{"compound": "ZrW5N6", "space_group": "P-31m", "system": "+1% uniaxial strain along [1-100]", "method": "PW91", "density of electronic states g(E) within roughly 0.4 eV on either side of the Fermi level [states/eV per atom]": 0.437}
{"compound": "TiNbW2S4Se4", "space_group": "P-6m2, #187", "method": "PBE+D3(BJ)", "density of electronic states g(E) within roughly 0.4 eV on either side of the Fermi level [states/eV per atom]": 0.447}
{"compound": "Pt8GeSi7", "space_group": "Cm, #8", "system": "on the lattice of Ni8GeSi7", "method": "RPBE", "density of electronic states g(E) within roughly 0.4 eV on either side of the Fermi level [states/eV per atom]": 0.211}
{"compound": "TiTa2Nb3N6", "space_group": "P3m1, #156", "system": "+1.6% biaxial strain in the (0001) plane, other dimensions held", "method": "LAK", "density of electronic states g(E) within roughly 0.4 eV on either side of the Fermi level [states/eV per atom]": 0.285}